Calculated properties

Crystal & System & Theory & Remark & Result \\
\hline
clean Pd(111) surface & C atom (bonded to 3 H and Si; one of 2 alike) of intact adsorbed SiMe2(NMe2)2, coverage 0.95 × 10¹⁴ cm⁻² & RPBE ΔSCF on r2SCAN+rVV10 geometries & not checked against measurements & core-level C 1s binding-energy shift (relative to C bonded to 3 H and Si in gaseous SiMe2(NMe2)2, after adding the adsorbate-free surface's work function) -0.25 eV \\
hydroxylated m-HfO2(-111) with terminal and bridging OH coverages of 2.3 and 2.3 nm⁻² & surface Hf atom (bonded to 6 O, and to O of the adsorbate; 1.5 Å below the adsorbate-free surface's top heavy atom) beside the adsorbed product of the step O-HfBr3* + H2O → O-HfBr2(OH)* + HBr (earlier: HfBr4 binds at O-H and loses Br as HBr), coverage 0.76 × 10¹⁴ cm⁻² & r2SCAN on r2SCAN+rVV10 geometries & the product may have lower forms & Bader charge of Hf (ground state) 2.66 e; Bader charge of Hf (with the core hole, counting its charge) 2.79 e \\
B1 TaC & point defect Ni_Ta & DFT-PBEsol & not checked against measurements & lowest principal value of the elastic dipole (positive if it expands the crystal) -2.7 eV; middle principal value of the elastic dipole (positive if it expands the crystal) -2.7 eV; highest principal value of the elastic dipole (positive if it expands the crystal) 1.2 eV \\
transition state in the aqueous cleavage of the Si-H bond of SiH2(CH3)-H (a cluster model of hydrogen-rich SiC or SiCO) by HF & 3 further explicit waters, etchant at 1 mol/L, direct path with no adduct; at this point: Si-F forms, Si-H breaks and 4 H transfers & ωB97M-V/SMD//B3LYP-D4 & - & Si-H Wiberg bond order (bond to the leaving group) 0.64; intrinsic atomic orbital charge on the central Si 0.96 e; intrinsic atomic orbital charge on the leaving H -0.32 e; Si-F Wiberg bond order (forming bond) 0.33 \\
β-SiC & point defect Re_C, defect charge +1, 2S = 2, Re in a relaxed off-centre position, n_def = 1×10²⁰ cm⁻³, phonon-carrier scattering not included & PBEsol (partly with r2SCAN force constants) + T-matrix and Boltzmann transport & the same calculation in r2SCAN missed its lab check on dopants that give free carriers; the defect's scattering is probably a little low; leaves out scattering by the defect's spin or reorientation; from a small supercell, whose images affect the defect strongly & lattice thermal conductivity at 200 K 147 W/(m K); lattice thermal conductivity at 400 K 105 W/(m K); lattice thermal conductivity at 600 K 82.5 W/(m K) \\
Hf-doped rutile GeO2 (P42/mnm) with 6.25% of the Ge sites substituted (2.2×10²¹ cm⁻³) & periodic dopants in the neutral charge state, lattice vectors of the r2SCAN-relaxed undoped host, spin-orbit effects omitted & TASK on r2SCAN geometries & not checked against measurements & shift of the valence band edge on doping (aligned at the host's cores) -0.028 eV; spectral weight kept by the valence band edge 99 %; share of the valence band edge on Hf 0.1 %; shift of the conduction band edge on doping (aligned at the host's cores) 0.292 eV; spectral weight kept by the conduction band edge 91 %; share of the conduction band edge on Hf 0.8 % \\
B4 ZnO & In_Zn-Va_O associate, overall spin moment 1 μB when the defect charge is +2, 0 μB when it is +1 & HISS & one charge is never the lowest (negative U); the pair isn't bound at some charges; such barriers missed their lab check, and real ones can be far lower & classical capture barrier from the configuration-coordinate curves (electron capture at charge +2) 0.51 eV; Marcus capture barrier (electron capture at charge +2) 0.40 eV; classical capture barrier from the configuration-coordinate curves (hole capture at charge +1) 0.00 eV; Marcus capture barrier (hole capture at charge +1) 0.00 eV \\
gaseous Co(CO)2 & name: dicarbonylcobalt & binary-encounter-Bethe (BEB) theory on G0W0 levels//ωB97X-D3(BJ) & not checked against measurements & electron-impact ionization rate coefficient (Maxwellian electrons, kT = 2 eV) 6.5e-16 m³/s; electron-impact ionization rate coefficient (Maxwellian electrons, kT = 3 eV) 3.4e-15 m³/s; electron-impact ionization rate coefficient (Maxwellian electrons, kT = 5 eV) 1.6e-14 m³/s; electron-impact ionization rate coefficient (Maxwellian electrons, kT = 10 eV) 7.1e-14 m³/s \\